Calculated properties

K (Im-3m)
functional: SevenNet-0 (machine-learned potential)
speed of sound (longitudinal, polycrystalline): 2.515 km/s
transverse wave speed c_T in a polycrystalline solid: 1.712 km/s
Debye temperature from elastic constants: 131.3 K
experiment: longitudinal speed of sound = 2.47 km/s (293 K), transverse speed of sound = 1.22 km/s (293 K), Debye temperature = 90.6 K

MnNi2Si (P4/mmm)
functional: DFT-PBEsol
volume: 11 Å3/atom

LiBe2Ge2 (P4/nmm)
functional: PET-MAD-S 1.6 (machine-learned potential)
remark: without LO-TO splitting
highest-frequency Γ mode without LO–TO splitting: 618 cm⁻¹

KO3Cl (R3m)
functional: DFT-PBE
softest optical mode frequency at q = 0 (negative if unstable): 67.97 cm⁻¹
average high-frequency dielectric constant: 2.300
long-wavelength index of refraction (isotropic average): 1.516
birefringence Δn (n_e − n_o): -0.121
experiment: KO3Cl (P21/m): size of the birefringence = 0.115 (at 589 nm); KO3Cl (monoclinic, P21/m): refractive index = 1.409 (at 589 nm, lower of two listed indices)

Ge2SSe3 (C2), +0.8% uniaxial strain along [001]
functional: DFT-PBE
length of lattice vector a: 11.08 Å
b-axis lattice constant: 6.094 Å
unit-cell edge length c: 6.000 Å
density ρ: 3.980 g/cc
mean NN distance: 2.332 Å
minimum first-shell distance around Ge: 2.266 Å

W2MoN3 (Imm2), Imm2 order with 50% unlike pairs
functional: DFT (LDA)
electronic density of states near the Fermi level (within about 0.4 eV): 0.534 states/eV per atom

Al3Ta2C4 (P6_3/mmc)
functional: DFT-PBEsol
volume: 11 Å3/atom

ZnMgO2 (P3m1), +0.5% biaxial strain in the (0001) plane
functional: DFT-PBEsol
strain perpendicular to the (0001) plane: -0.580 %